crystal	space group	system	method	result
α-Al2O3	R-3c	interstitial Ag, charge +2, spin 1/2, about Ci symmetry, nucleus: O with 4 Al at 1.84 to 1.98 Å, 4.63 Å from the atom with the most spin, mean of 2 alike	HSE06	isotropic ¹⁷O hyperfine coupling a -1.98 MHz; axial ¹⁷O hyperfine coupling b (A∥ = a + 2b) -1.04 MHz; quadrupole coupling eQVzz/h of ¹⁷O 2.34 MHz; field-gradient asymmetry η 0.55; net spin on the atom (in its Voronoi cell) 0.005 electrons; net p spin on the atom (in its PAW sphere) 0.005 electrons
HfZrO₄ (hafnium zirconate)	Pc	Ta_Hf, polar orthorhombic phase, Hf and Zr in alternate (001) planes, charge 0, spin 1/2, about C1 symmetry, nucleus: O with 1 Ta at 2.12 Å, 2 Zr at 2.15 to 2.25 Å and 1 Hf at 2.25 Å, 2.12 Å from the atom with the most spin	DD-PBE0 on HSE06 geometries	isotropic ¹⁷O hyperfine coupling a 1.23 MHz; axial ¹⁷O hyperfine coupling b (A∥ = a + 2b) -3.52 MHz; quadrupole coupling eQVzz/h of ¹⁷O 0.90 MHz; net spin on the atom (in its Voronoi cell) 0.040 electrons